First-principles data

Sc₂Pd₃PtZn₃ [Cm] by PET-OMat-S (machine-learned potential) → transverse sound velocity v_t of the polycrystalline aggregate 2.054 km s⁻¹, Debye temperature derived from elastic moduli 273.1 K
Co₄NiPt₄Cu [Cm] by EAM (force field) → transverse sound velocity v_t of the polycrystalline aggregate 1.834 km s⁻¹, Debye temperature derived from elastic moduli 266.4 K
Hf₄TaMo₃Ge₄ [Pm] by MACE-MPA-0 (machine-learned potential) → transverse sound velocity v_t of the polycrystalline aggregate 2.789 km s⁻¹, Debye temperature derived from elastic moduli 357.9 K
Hg₆TeS₅ [P1] by PET-OMAD-S+D3(BJ) (machine-learned potential) → transverse sound velocity v_t of the polycrystalline aggregate 1.381 km s⁻¹, Debye temperature derived from elastic moduli 162.3 K
W₃P₂N [R32] by PET-MAD-S 1.6 (machine-learned potential) → transverse sound velocity v_t of the polycrystalline aggregate 3.069 km s⁻¹, Debye temperature derived from elastic moduli 433.6 K
Nb2Ru2CN [Imma] by HSE06 hybrid DFT → transverse sound velocity v_t of the polycrystalline aggregate 4.454 km s⁻¹, Debye temperature derived from elastic moduli 644.7 K
Y₂ScHf₃Ir₆ [Immm] by MACE-MPA-0 (machine-learned potential) (remark: doubtful: it relaxed to a cell whose proportions differ from the given one's by over 8%) → transverse sound velocity v_t of the polycrystalline aggregate 1.272 km s⁻¹, Debye temperature derived from elastic moduli 163.0 K
CdHg₃Ge₂Te₈ [C2] by PET-MAD-S 1.6 (machine-learned potential) → transverse sound velocity v_t of the polycrystalline aggregate 1.339 km s⁻¹, Debye temperature derived from elastic moduli 135.7 K
ZrNi₅Pt₃ [Imm2] by SevenNet-0 (machine-learned potential) → transverse sound velocity v_t of the polycrystalline aggregate 2.072 km s⁻¹, Debye temperature derived from elastic moduli 291.2 K
TiNb2C [Pmn21] by PET-MAD-S 1.6 (machine-learned potential) → transverse sound velocity v_t of the polycrystalline aggregate 3.282 km s⁻¹, Debye temperature derived from elastic moduli 444.8 K
Ca3Y3P3TeS2 [Cm] by r2SCAN meta-GGA → transverse sound velocity v_t of the polycrystalline aggregate 3.492 km s⁻¹, Debye temperature derived from elastic moduli 394.6 K
V₆CrOs₄Ru [Imm2] by r2SCAN meta-GGA → transverse sound velocity v_t of the polycrystalline aggregate 3.263 km s⁻¹, Debye temperature derived from elastic moduli 458.4 K
CuAgIn₄As₂Te₄ [C222] by PET-OMat-S+D3(BJ) (machine-learned potential) → transverse sound velocity v_t of the polycrystalline aggregate 1.734 km s⁻¹, Debye temperature derived from elastic moduli 185.4 K
MoPd7Rh [Fmm2] by MACE-MPA-0 (machine-learned potential) → transverse sound velocity v_t of the polycrystalline aggregate 2.487 km s⁻¹, Debye temperature derived from elastic moduli 334.7 K
Pb₂SiGeO₆ [Fm3̄m] by AM05 → transverse sound velocity v_t of the polycrystalline aggregate 3.633 km s⁻¹, Debye temperature derived from elastic moduli 544.9 K
La4Ru4SnGeSi2 [I4mm] by r2SCAN meta-GGA → transverse sound velocity v_t of the polycrystalline aggregate 2.229 km s⁻¹, Debye temperature derived from elastic moduli 261.2 K
V₁₀MnCuSi₄ [I4̄2m] by PET-OMat-S (machine-learned potential) → transverse sound velocity v_t of the polycrystalline aggregate 3.734 km s⁻¹, Debye temperature derived from elastic moduli 531.1 K
MnBeTe₂ [Cm] by r2SCAN meta-GGA (remark: not the ground state) → transverse sound velocity v_t of the polycrystalline aggregate 2.126 km s⁻¹, Debye temperature derived from elastic moduli 235.7 K
YLuBiSbO₈ [C2] by SevenNet-0 (machine-learned potential) → transverse sound velocity v_t of the polycrystalline aggregate 2.769 km s⁻¹, Debye temperature derived from elastic moduli 391.5 K
Ti₁₀TaNbSb₄ [I4̄2m] by PET-MAD-S 1.6 (machine-learned potential) → transverse sound velocity v_t of the polycrystalline aggregate 2.498 km s⁻¹, Debye temperature derived from elastic moduli 320.3 K
Al4P3As [P3m1] by DFT (PBEsol) → transverse sound velocity v_t of the polycrystalline aggregate 3.947 km s⁻¹, Debye temperature derived from elastic moduli 474.3 K
Ba₃Ni₂O₆ [I4/mmm] by DFT (PBEsol) → transverse sound velocity v_t of the polycrystalline aggregate 2.775 km s⁻¹, Debye temperature derived from elastic moduli 379.1 K
HfZrRe4 [P63mc] by PET-MAD-S 1.6 (machine-learned potential) → transverse sound velocity v_t of the polycrystalline aggregate 1.580 km s⁻¹, Debye temperature derived from elastic moduli 205.7 K
ScHfZrTi₅ [Amm2] by MACE-MPA-0 (machine-learned potential) → transverse sound velocity v_t of the polycrystalline aggregate 2.488 km s⁻¹, Debye temperature derived from elastic moduli 310.5 K